Relaxed structures from a DFT study of interstitial O near the interface of SiO2 on Si0.5Ge0.5(001) strained to Si

They can include metastable forms and reference structures, such as a clean host or a free molecule. Learned potentials proposed many of the starting structures, and made any amorphous part.

A periodic cell (Ge88H12O139Si178, charge -1, net moment 1 μB), relaxed in HSE06:
417
Lattice="10.8886 10.8886 0 -10.8886 10.8886 0 0.5626 0.159 30.5215" pbc="T T T"
Si 2.17 6.641 0.112
O 2.908 8.115 0.053
O -8.016 8.152 0.164
O -2.505 2.667 0.289
Si 4.091 4.532 0.296
O -2.537 13.558 0.282
Si -6.947 9.318 0.648
Si 3.941 9.271 0.598
Si 4.397 15.013 0.637
Si 1.715 17.951 0.604
Si -9.525 12.103 0.716
Si 1.321 12.089 0.712
Si -3.372 7.326 0.784
Si -1.722 9.079 0.756
Si 7.306 12.412 0.782
Si -3.688 12.479 0.79
Si -3.371 18.218 0.788
Si -1.737 19.99 0.768
Si -1.433 3.791 0.851
Si -1.472 14.671 0.853
Ge -5.256 8.214 1.95
Ge -5.34 13.83 1.905
Si 2.819 16.271 1.891
Si -2.573 5.483 2.035
Ge 0.167 8.128 1.951
Ge 5.625 8.213 1.951
Si 2.802 10.814 1.996
Si -8.063 10.862 2.046
Si -2.596 16.366 2.038
Ge 0.142 19.095 1.974
Si 2.795 5.473 2.095
Si -2.626 10.825 2.099
Si 8.308 10.817 2.146
Ge 5.712 13.649 2.051
Ge 0.148 2.643 2.157
Ge 0.103 13.507 2.158
Ge -6.673 6.76 3.32
Ge -6.64 12.321 3.332
Ge 4.24 6.819 3.415
Si -9.392 9.528 3.437
Si 1.483 9.494 3.416
Ge 4.2 12.239 3.351
Si 1.533 14.947 3.388
Si -3.934 14.992 3.429
Ge -1.178 17.664 3.441
Si -3.879 4.134 3.474
Si 1.52 4.066 3.468
Ge -1.187 6.799 3.461
Si -4 9.547 3.482
Si 6.887 9.545 3.483
Ge -1.281 12.149 3.549
Ge 9.656 12.172 3.558
Si -8.011 8.161 4.761
Si -2.605 8.185 4.821
Si 2.873 8.204 4.805
Ge -5.362 10.906 4.848
Si -7.993 13.626 4.819
Si 2.878 13.628 4.79
Si -2.593 13.652 4.838
Ge 0.179 16.265 4.85
Ge 5.56 16.308 4.837
Si -2.583 19.071 4.805
Si -2.564 2.758 4.862
Ge 0.146 5.393 4.886
Ge 0.14 10.788 4.901
Ge 5.534 10.886 4.87
Ge -5.301 16.303 4.854
Ge 0.158 21.689 4.929
Ge -3.927 6.807 6.244
Ge 1.569 6.8 6.236
Si -6.727 9.515 6.21
Ge -9.334 12.249 6.246
Ge 1.537 12.244 6.221
Ge -3.926 12.267 6.242
Ge 6.967 12.266 6.247
Si -1.236 14.945 6.242
Si -6.695 14.974 6.244
Si 4.187 14.96 6.229
Ge -3.901 17.697 6.243
Ge 1.572 17.679 6.221
Si -1.24 4.063 6.28
Si -1.28 9.484 6.269
Si 4.158 9.533 6.25
Si -1.277 20.375 6.269
Si -2.593 5.401 7.643
Ge -5.327 8.209 7.637
Ge 0.142 8.165 7.642
Ge 5.576 8.206 7.638
Si -8.037 10.837 7.643
Si -2.597 10.861 7.649
Ge 5.583 13.654 7.648
Si -2.569 16.286 7.632
Ge 0.147 19.047 7.632
Ge 0.152 2.73 7.67
Si 2.876 5.413 7.663
Si 2.84 10.862 7.652
Si 8.294 10.856 7.654
Ge 0.148 13.621 7.654
Ge -5.303 13.653 7.651
Si 2.875 16.294 7.653
Ge -1.242 6.769 9.041
Si -3.94 9.537 9.048
Si 1.508 9.518 9.045
Ge -6.703 12.246 9.02
Ge 4.182 12.257 9.027
Si 1.543 14.953 9.048
Ge -1.233 17.654 9.039
Si 1.512 20.398 9.042
Si 1.546 4.068 9.056
Ge 4.204 6.811 9.072
Si 6.95 9.537 9.054
Ge -1.259 12.238 9.069
Ge 9.63 12.235 9.077
Si -3.9 14.971 9.052
Si 6.977 14.97 9.061
Ge 4.197 17.695 9.069
Si -2.596 8.167 10.403
Si 8.298 8.164 10.402
Ge -5.328 10.889 10.448
Ge 5.557 10.891 10.447
Ge 0.15 5.381 10.454
Si 2.845 8.208 10.462
Ge 0.138 10.838 10.471
Si -8.004 13.626 10.452
Si -2.59 13.641 10.48
Si 2.881 13.634 10.456
Si 8.294 13.639 10.482
Ge -5.274 16.301 10.466
Ge 0.156 16.268 10.454
Ge 5.606 16.303 10.471
Si 2.843 19.089 10.464
Ge 0.142 21.72 10.47
Si -1.293 9.484 11.813
Si 9.599 9.48 11.813
Si -6.725 9.575 11.848
Si 4.163 9.578 11.85
Si -1.231 4.07 11.876
Si 4.225 4.071 11.857
Ge -3.883 6.806 11.873
Ge 1.54 6.773 11.857
Ge -9.326 12.232 11.852
Ge 1.562 12.234 11.854
Ge -3.973 12.285 11.886
Ge 6.911 12.285 11.887
Si -1.228 14.958 11.876
Si 4.218 14.964 11.864
Ge -3.88 17.693 11.873
Ge 1.541 17.656 11.863
Ge 0.174 2.721 13.248
Ge 0.065 8.12 13.211
Ge -5.316 8.241 13.191
Ge 5.574 8.242 13.189
Si -2.66 10.8 13.181
Si 8.228 10.798 13.176
Ge 0.064 19.003 13.214
Si -2.545 5.412 13.289
Si 2.92 5.404 13.257
Si -8.021 10.883 13.325
Si 2.867 10.885 13.327
Ge 0.175 13.61 13.251
Si -2.543 16.299 13.29
Si 2.918 16.292 13.268
Ge -5.336 13.682 13.375
Ge 5.549 13.683 13.375
Ge -1.275 12.136 14.506
Ge 9.608 12.137 14.502
Si 1.591 4.061 14.636
Ge 4.263 6.852 14.624
Si 1.462 9.445 14.555
Si 1.59 14.946 14.644
Ge 4.263 17.742 14.629
Si 1.461 20.332 14.553
Si -3.98 9.532 14.658
Si 6.91 9.533 14.656
Si -3.87 15.032 14.735
Si 7.016 15.032 14.733
Ge -1.252 6.782 14.76
Ge -6.723 12.282 14.827
Ge 4.164 12.284 14.83
Ge -1.251 17.667 14.764
Si 0.053 10.721 15.866
Si 0.053 21.612 15.858
Si 2.802 8.171 15.972
Si -2.515 13.544 15.957
Si 8.371 13.546 15.954
Si 2.798 19.058 15.973
Ge 0.251 5.382 16.067
Ge -5.068 5.714 16.116
Ge 5.822 5.718 16.114
Si -2.64 8.234 16.079
Si 8.251 8.237 16.076
Ge 0.247 16.262 16.076
Si 3.011 2.995 16.214
Ge -5.269 10.875 16.171
Ge 5.623 10.88 16.169
Si 3.008 13.88 16.223
O 1.085 0.884 16.575
O 1.083 11.761 16.597
Si -0.809 3.614 17.219
Si -0.808 14.492 17.232
Si 4.232 4.603 17.345
Si 4.231 15.49 17.349
Si 1.83 6.574 17.383
Si -6.906 9.597 17.364
Si 3.986 9.603 17.36
Si -1.457 9.748 17.355
Si 9.433 9.754 17.352
Si -3.572 12.05 17.406
Si 7.317 12.056 17.41
Si 1.829 17.459 17.382
Si 0.8 2.011 17.703
O 2.291 2.66 17.704
Si 0.803 12.89 17.724
O 2.292 13.544 17.714
Ge -3.946 7.176 17.781
Ge 6.943 7.184 17.779
O 3.07 5.635 17.898
O -2.47 10.932 17.898
O 8.419 10.936 17.897
O 3.071 16.523 17.9
H -7.814 10.556 18.049
H 3.076 10.563 18.042
H -1.236 4.015 18.571
O -5.869 14.855 18.619
H -1.237 14.897 18.582
O 5.022 14.859 18.623
O 1.105 7.2 18.697
O -0.894 8.948 18.673
O -4.077 12.9 18.703
O 6.813 12.904 18.71
O 1.104 18.087 18.696
O -0.894 19.838 18.666
Si -5.553 8.544 18.898
Si 5.343 8.562 18.896
O 0.316 1.233 19.033
O 0.334 12.118 19.064
O -3.334 4.476 19.416
Si -0.246 7.668 19.434
Si -4.562 14.29 19.369
Si 6.329 14.295 19.376
O -3.339 15.362 19.404
Si -0.248 18.559 19.429
O -1.286 6.415 19.475
O -1.289 17.306 19.473
Si -2.865 6.024 19.657
O -4.951 9.837 19.731
O 5.941 9.857 19.73
Si -2.868 16.91 19.65
O -6.127 7.525 20.055
O 4.768 7.543 20.051
Si 0.054 1.262 20.62
Si 0.05 12.136 20.648
O 0.174 8.152 20.917
O -5.031 13.99 20.867
O 5.857 14.007 20.877
O 0.176 19.051 20.908
O -1.538 12.079 21.01
O 9.36 12.092 21.005
O 0.697 2.629 21.151
O -3.13 6.318 21.243
Si -5.239 10.405 21.224
Si 5.666 10.418 21.228
O -10.156 10.801 21.219
O 0.689 13.5 21.196
O -3.136 17.195 21.236
O 0.714 10.785 21.258
O -6.231 11.674 21.274
O 4.678 11.69 21.296
O -7.611 13.861 21.517
O 3.275 13.864 21.531
Si -6.306 7.669 21.662
Si 4.586 7.689 21.658
Si -6.156 13.226 21.729
Si 4.736 13.243 21.744
O -3.836 10.893 21.826
O 7.076 10.891 21.828
O 1.624 4.986 21.887
Si 0.054 9.442 21.883
O 1.605 15.858 21.938
Si 0.085 20.351 21.863
O 3.061 7.295 22.008
O 3.064 18.15 22.021
Si 1.804 3.368 22.056
O -5.942 9.201 22.059
O 4.958 9.217 22.06
O -1.528 9.711 22.115
O 9.398 9.737 22.133
Si -2.285 11.14 22.111
Si 8.625 11.155 22.116
Si 1.802 14.24 22.09
O -5.337 6.685 22.487
O 5.553 6.702 22.48
Si -3.841 6.12 22.691
Si -3.851 17.001 22.681
Si 2.349 6.092 22.818
Si 2.343 16.969 22.854
O -3.906 15.447 23.148
O -3.875 4.566 23.16
O 0.853 20.076 23.244
O 0.774 9.161 23.289
O -5.646 13.392 23.253
O 5.24 13.429 23.27
O 1.525 2.851 23.554
O 3.497 5.274 23.604
O -2.15 11.83 23.553
O 8.75 11.86 23.551
O 1.546 13.707 23.588
O 3.475 16.14 23.654
O 1.34 6.697 23.915
O -3.133 6.983 23.862
O 1.347 17.609 23.944
O -3.128 17.85 23.851
Si -4.677 14.377 24.1
Si 6.229 14.396 24.114
H 1.945 3.274 24.308
H 1.982 14.12 24.338
Si 0.698 19.002 24.438
Si 0.684 8.064 24.467
O -0.849 18.741 24.715
O -0.84 7.75 24.817
O -3.659 13.451 24.94
Si -2.785 12.092 25.006
Si 8.115 12.098 25.008
O 7.225 13.448 24.954
Si 3.925 5.123 25.144
Si -2.292 7.232 25.223
O -5.573 15.206 25.156
O 5.356 15.248 25.174
Si 3.935 16 25.185
Si -2.247 18.128 25.178
O -3.696 10.812 25.44
O 7.227 10.8 25.431
O 2.709 4.255 25.776
O 4.1 6.567 25.822
O 1.423 8.613 25.771
O 2.773 15.082 25.849
O 1.395 19.563 25.76
O -2.009 16.716 25.945
O 4.058 17.455 25.852
O -2.184 5.819 26.019
O -1.539 12.319 26.005
O 9.348 12.335 26.019
O 7.976 8.35 26.16
O -2.934 8.381 26.174
O -5.446 8.828 26.225
O 5.464 8.842 26.201
Si 6.913 9.547 26.422
Si -4.009 9.567 26.44
H -8.036 10.635 26.406
H 2.878 10.58 26.394
O 0.798 2.654 26.657
O 0.826 13.509 26.655
Si 4.611 7.647 26.916
Si -6.34 7.666 26.934
Si 2.193 9.409 26.95
Si -8.731 9.462 26.947
Si -0.7 2.237 27.143
Si 2.033 3.604 27.096
Si -0.68 13.091 27.126
Si 2.091 14.385 27.139
O -1.431 14.499 27.437
Si -1.783 16.087 27.422
O -1.491 3.622 27.469
Si -1.928 5.189 27.489
O -7.638 8.406 27.555
O 3.303 8.367 27.555
O 3.191 13.426 27.822
O -7.708 13.617 27.8
O -3.99 10.193 27.936
O 6.955 10.164 27.925
O -5.435 15.047 27.892
O 5.277 15.05 27.925
O 1.512 4.803 28.015
O -5.48 6.842 28.04
O 5.548 6.848 27.968
O 1.123 9.917 28.054
O -0.549 16.911 28.104
O 1.091 20.843 28.059
O -0.765 6.072 28.205
O 1.698 15.545 28.177
O -3.142 16.308 28.236
O -3.302 5.325 28.318
O -0.51 12.031 28.344
O -5.521 12.358 28.267
O 5.473 12.355 28.28
O 10.362 12.075 28.371
Si 4.614 13.696 28.532
Si -6.258 13.781 28.5
Si 6.014 16.336 28.605
Si -4.716 16.354 28.565
Si 0.535 5.568 29.038
Si -4.737 11.149 29.016
Si 6.22 11.112 29.013
Si 0.154 10.727 29.068
Si 11.033 10.773 29.085
Si 0.648 16.388 29.065
O -0.95 9.716 29.694
O 9.933 9.756 29.715
O 3.62 5.663 29.848
O 1.318 6.782 29.769
O -5.788 10.228 29.842
O 5.146 10.221 29.832
O 1.483 17.567 29.786
H -3.117 7.216 29.884
H -3.071 18.167 29.871
O -3.649 11.825 29.985
O 7.311 11.775 29.993
O -0.005 4.497 30.111
O 4.435 14.016 30.109
O -6.443 14.111 30.067
O -0.029 15.402 30.131
H 2.571 2.232 30.25
O -4.833 16.229 30.18
O 5.757 16.261 30.207
H 2.494 13.138 30.25
O -9.914 11.239 30.382
O 0.967 11.209 30.37

A periodic cell (Ge88H12O139Si178, charge -2), relaxed in HSE06:
417
Lattice="10.8886 10.8886 0 -10.8886 10.8886 0 0.5626 0.159 30.5215" pbc="T T T"
O 2.921 8.131 0.049
Si 2.062 6.709 0.209
O -8.016 8.147 0.172
O -2.495 2.664 0.295
Si 4.021 4.582 0.283
O -2.53 13.548 0.287
Si 3.934 9.28 0.608
Si 4.406 15.016 0.649
Si 1.715 17.949 0.616
Si -6.945 9.313 0.66
Si -9.523 12.09 0.724
Si 1.332 12.097 0.733
Si -1.425 3.799 0.845
Si -3.346 7.351 0.793
Si -1.68 9.097 0.804
Si 7.31 12.415 0.781
Si -3.686 12.476 0.819
Si -3.378 18.21 0.802
Si -1.742 19.98 0.775
Si -1.47 14.659 0.863
Ge 0.282 8.067 1.795
Ge -5.345 13.846 1.871
Si 2.82 16.267 1.901
Si -2.553 5.496 2.035
Ge -5.246 8.213 1.954
Ge 5.618 8.211 1.959
Si 2.793 10.806 2.022
Si -2.599 16.353 2.046
Ge 0.141 19.093 1.984
Si 2.805 5.455 2.093
Si -2.63 10.824 2.101
Si 8.307 10.814 2.147
Si -8.055 10.859 2.058
Ge 5.723 13.652 2.061
Ge 0.164 2.655 2.153
Ge 0.093 13.494 2.179
Ge -6.666 6.76 3.322
Ge -6.612 12.324 3.324
Ge -1.117 6.835 3.395
Ge 4.237 6.806 3.42
Si -9.388 9.524 3.444
Si 1.437 9.464 3.392
Ge 4.203 12.239 3.353
Si 1.533 14.939 3.394
Si -3.936 14.965 3.427
Ge -1.18 17.656 3.445
Si -3.86 4.142 3.47
Si 1.544 4.06 3.48
Si -3.992 9.545 3.491
Si 6.888 9.54 3.486
Ge 9.666 12.176 3.547
Ge -1.291 12.136 3.568
Si -8.006 8.156 4.766
Si -2.564 8.173 4.787
Si 2.863 8.208 4.785
Si -7.977 13.609 4.82
Si 2.886 13.628 4.796
Si -2.59 13.652 4.847
Ge -5.291 16.295 4.849
Ge 5.572 16.308 4.836
Si -2.581 19.067 4.809
Si -2.554 2.758 4.859
Ge 0.151 5.402 4.864
Ge 0.155 10.779 4.898
Ge -5.361 10.898 4.851
Ge 5.536 10.885 4.871
Ge 0.18 16.26 4.855
Ge 0.16 21.692 4.928
Ge -3.898 6.811 6.224
Ge 1.576 6.796 6.226
Si -6.72 9.511 6.214
Si 4.153 9.525 6.24
Ge -9.323 12.242 6.247
Ge 1.539 12.241 6.219
Ge -3.924 12.262 6.245
Ge 6.975 12.265 6.243
Si -6.688 14.97 6.243
Si 4.197 14.962 6.228
Ge -3.898 17.687 6.245
Ge 1.576 17.675 6.223
Si -1.227 4.07 6.268
Si -1.274 9.483 6.263
Si -1.232 14.94 6.252
Si -1.273 20.374 6.268
Si -2.585 5.398 7.637
Ge -5.309 8.202 7.626
Ge 0.148 8.161 7.633
Ge 5.577 8.204 7.631
Si -8.033 10.828 7.648
Si -2.592 10.855 7.646
Si 2.845 10.859 7.648
Ge 5.591 13.652 7.646
Si -2.564 16.284 7.638
Ge 0.151 19.046 7.633
Ge 0.16 2.731 7.662
Si 2.879 5.411 7.657
Si 8.298 10.855 7.653
Ge 0.158 13.62 7.657
Ge -5.298 13.651 7.652
Si 2.883 16.293 7.655
Ge -1.235 6.768 9.036
Si -3.934 9.534 9.047
Si 1.512 9.514 9.041
Ge -6.699 12.244 9.02
Ge 4.187 12.255 9.022
Si 1.551 14.951 9.05
Ge -1.228 17.654 9.042
Si 1.517 20.393 9.046
Si 1.552 4.066 9.053
Ge 4.208 6.808 9.068
Si 6.952 9.534 9.05
Ge -1.254 12.234 9.066
Ge 9.637 12.237 9.071
Si -3.896 14.967 9.055
Si 6.985 14.97 9.058
Ge 4.21 17.695 9.064
Si -2.59 8.164 10.401
Si 8.301 8.163 10.402
Ge -5.324 10.886 10.447
Ge 5.561 10.889 10.445
Ge 0.154 5.379 10.45
Si 2.85 8.205 10.459
Ge 0.143 10.835 10.468
Si -8.001 13.624 10.451
Si -2.584 13.637 10.479
Si 2.889 13.631 10.456
Si 8.301 13.637 10.48
Ge -5.271 16.3 10.465
Ge 0.162 16.266 10.454
Ge 5.611 16.299 10.47
Si 2.852 19.084 10.463
Ge 0.145 21.72 10.468
Si -1.288 9.481 11.811
Si 9.601 9.479 11.812
Si -6.721 9.574 11.848
Si 4.166 9.576 11.848
Si -1.226 4.069 11.875
Si 4.227 4.07 11.856
Ge -3.878 6.803 11.871
Ge 1.544 6.77 11.855
Ge -9.323 12.23 11.852
Ge 1.567 12.23 11.851
Ge -3.968 12.282 11.885
Ge 6.916 12.282 11.884
Si -1.223 14.957 11.875
Si 4.224 14.961 11.864
Ge -3.877 17.691 11.872
Ge 1.548 17.654 11.863
Ge 0.178 2.719 13.248
Ge 0.069 8.118 13.211
Ge -5.312 8.239 13.19
Ge 5.577 8.241 13.188
Si -2.654 10.797 13.18
Si 8.231 10.797 13.177
Ge 0.181 13.608 13.249
Ge 0.069 19.002 13.211
Si -2.541 5.409 13.289
Si 2.923 5.402 13.257
Si -8.019 10.881 13.325
Si 2.871 10.883 13.326
Si -2.539 16.298 13.289
Si 2.923 16.289 13.268
Ge -5.332 13.68 13.372
Ge 5.554 13.68 13.375
Ge -1.27 12.135 14.505
Ge 9.612 12.136 14.502
Si 1.594 4.059 14.637
Ge 4.265 6.851 14.624
Si 1.464 9.444 14.555
Si 1.594 14.944 14.644
Ge 4.266 17.741 14.629
Si 1.463 20.331 14.553
Si -3.977 9.53 14.656
Si 6.912 9.531 14.656
Si -3.867 15.031 14.734
Si 7.02 15.03 14.734
Ge -1.249 6.781 14.76
Ge -6.721 12.282 14.826
Ge 4.167 12.282 14.829
Ge -1.247 17.666 14.762
Si 0.055 10.719 15.866
Si 0.055 21.61 15.858
Si 2.804 8.169 15.973
Si -2.512 13.542 15.954
Si 8.374 13.544 15.956
Si 2.8 19.056 15.973
Ge 0.253 5.38 16.068
Ge -5.066 5.712 16.116
Ge 5.824 5.716 16.114
Si -2.64 8.231 16.079
Si 8.254 8.235 16.077
Ge 0.25 16.261 16.074
Si 3.013 2.993 16.216
Ge -5.266 10.875 16.168
Ge 5.626 10.879 16.169
Si 3.011 13.877 16.224
O 1.087 0.88 16.578
O 1.083 11.755 16.608
Si -0.806 3.612 17.221
Si -0.806 14.492 17.231
Si 4.234 4.602 17.346
Si 4.233 15.488 17.348
Si 1.832 6.573 17.384
Si -6.904 9.599 17.36
Si 3.989 9.601 17.359
Si -1.457 9.745 17.353
Si 9.435 9.752 17.352
Si -3.568 12.049 17.403
Si 7.32 12.054 17.41
Si 1.831 17.458 17.383
Si 0.802 2.008 17.704
O 2.294 2.657 17.708
Si 0.804 12.89 17.728
O 2.294 13.543 17.716
Ge -3.948 7.176 17.783
Ge 6.945 7.182 17.78
O 3.073 5.634 17.902
O -2.467 10.931 17.899
O 8.42 10.934 17.9
O 3.073 16.522 17.902
H -7.811 10.557 18.047
H 3.08 10.559 18.045
H -1.232 4.011 18.574
O -5.867 14.856 18.621
H -1.237 14.898 18.58
O 5.024 14.858 18.625
O 1.107 7.198 18.701
O -0.892 8.947 18.671
O -4.073 12.9 18.7
O 6.816 12.903 18.711
O 1.104 18.083 18.698
O -0.892 19.837 18.668
Si -5.557 8.545 18.897
Si 5.344 8.56 18.896
O 0.316 1.229 19.034
O 0.335 12.126 19.072
O -3.333 4.476 19.418
Si -0.247 7.668 19.434
Si -4.559 14.289 19.369
Si 6.331 14.294 19.376
O -3.337 15.362 19.411
Si -0.247 18.558 19.431
O -1.286 6.414 19.475
O -1.288 17.306 19.479
Si -2.866 6.025 19.658
O -4.955 9.837 19.733
O 5.938 9.859 19.73
Si -2.869 16.911 19.654
O -6.14 7.529 20.052
O 4.77 7.543 20.054
Si 0.052 1.261 20.62
Si 0.048 12.14 20.656
O 0.168 8.153 20.918
O -5.03 13.982 20.866
O 5.86 14.005 20.877
O 0.179 19.051 20.909
O -1.542 12.085 21.015
O 9.358 12.092 21.006
O 0.694 2.631 21.147
O -3.131 6.321 21.244
Si -5.245 10.405 21.226
Si 5.662 10.42 21.228
O -10.159 10.802 21.223
O 0.689 13.5 21.21
O -3.14 17.198 21.239
O 0.708 10.785 21.263
O -6.239 11.672 21.277
O 4.675 11.693 21.297
O -7.613 13.863 21.504
O 3.276 13.87 21.529
Si -6.314 7.669 21.66
Si 4.584 7.691 21.66
Si -6.161 13.226 21.726
Si 4.736 13.247 21.745
O -3.843 10.899 21.826
O 7.073 10.892 21.826
O 1.622 4.989 21.876
Si 0.043 9.442 21.884
Si 0.082 20.35 21.864
Si 1.803 3.371 22.049
O 3.058 7.298 22.006
O 1.602 15.858 21.953
O 3.058 18.15 22.026
O -5.945 9.199 22.061
O 4.953 9.22 22.06
O -1.539 9.714 22.109
O 9.394 9.733 22.126
Si -2.292 11.144 22.114
Si 8.622 11.153 22.115
Si 1.806 14.24 22.1
O -5.344 6.679 22.476
O 5.551 6.706 22.484
Si -3.847 6.122 22.69
Si -3.853 17.002 22.686
Si 2.342 6.095 22.814
Si 2.34 16.971 22.867
O -3.911 15.447 23.146
O -3.876 4.567 23.158
O 0.845 20.076 23.248
O 0.755 9.159 23.292
O -5.657 13.398 23.252
O 5.239 13.433 23.27
O 1.528 2.853 23.546
O 3.488 5.276 23.599
O -2.157 11.831 23.556
O 8.748 11.852 23.552
O 1.563 13.699 23.596
O 3.474 16.145 23.665
O 1.325 6.696 23.903
O -3.151 6.993 23.861
O -3.128 17.848 23.856
O 1.344 17.614 23.953
Si -4.687 14.381 24.101
Si 6.231 14.398 24.115
H 1.945 3.277 24.303
H 1.992 14.114 24.349
Si 0.692 19.007 24.447
Si 0.667 8.057 24.468
O -0.855 18.745 24.722
O -0.855 7.736 24.816
O 7.23 13.448 24.949
O -3.671 13.451 24.937
Si -2.791 12.096 25.01
Si 8.109 12.09 25.009
Si 3.91 5.124 25.143
O -5.581 15.217 25.15
Si -2.31 7.229 25.228
O 5.36 15.25 25.175
Si 3.937 15.998 25.196
Si -2.254 18.133 25.189
O -3.7 10.814 25.442
O 7.206 10.799 25.422
O 2.697 4.24 25.759
O 4.07 6.57 25.818
O 1.408 8.605 25.768
O 1.39 19.573 25.765
O 2.778 15.073 25.855
O 4.059 17.454 25.861
O -2.217 5.809 26.01
O -1.545 12.333 26.004
O 9.34 12.311 26.023
O -2.014 16.726 25.961
O -2.943 8.384 26.177
O 7.965 8.359 26.159
O -5.453 8.833 26.229
O 5.449 8.841 26.187
Si 6.893 9.55 26.42
H -8.038 10.636 26.419
H 2.844 10.586 26.377
Si -4.016 9.574 26.45
O 0.786 2.638 26.644
O 0.817 13.521 26.658
Si -6.341 7.669 26.943
Si 4.588 7.652 26.91
Si 2.169 9.415 26.947
Si -8.734 9.464 26.959
Si -0.708 2.223 27.142
Si 2.023 3.589 27.084
Si -0.689 13.101 27.134
Si 2.082 14.393 27.149
O -1.511 3.605 27.449
O -1.442 14.508 27.442
Si -1.8 16.094 27.442
Si -1.942 5.174 27.479
O 3.289 8.385 27.546
O -7.644 8.404 27.559
O 3.174 13.437 27.846
O -7.714 13.599 27.776
O 5.534 6.853 27.948
O -4.003 10.207 27.939
O 6.934 10.171 27.92
O -5.46 15.054 27.882
O 5.256 15.063 27.927
O 1.504 4.789 27.996
O -5.476 6.849 28.045
O 1.091 9.922 28.039
O -0.572 16.917 28.134
O 1.088 20.841 28.07
O -0.771 6.053 28.171
O 1.684 15.569 28.164
O -3.166 16.306 28.241
O -3.31 5.31 28.317
O -0.521 12.041 28.346
O -5.528 12.372 28.3
O 5.466 12.365 28.273
O 10.358 12.068 28.375
Si 4.607 13.703 28.541
Si -6.28 13.792 28.507
Si 6.009 16.339 28.612
Si -4.744 16.36 28.562
Si 0.532 5.567 29.019
Si 6.213 11.124 29.016
Si -4.74 11.157 29.038
Si 0.148 10.739 29.076
Si 11.024 10.767 29.099
Si 0.638 16.39 29.08
O 1.282 6.797 29.724
O -0.951 9.75 29.726
O 9.925 9.745 29.718
O -5.793 10.223 29.848
O 5.147 10.245 29.849
O 1.477 17.567 29.799
O 3.539 5.727 29.901
H -3.103 7.234 29.895
H -3.07 18.157 29.883
O -3.648 11.818 30.006
O 7.316 11.793 29.979
O -0.013 4.49 30.088
O 4.453 14.015 30.118
O -6.503 14.157 30.055
O -0.018 15.386 30.14
H 2.58 2.189 30.237
O -4.886 16.254 30.169
O 5.754 16.267 30.212
O 1.011 11.239 30.334
H 2.514 13.186 30.315
O -9.931 11.23 30.4
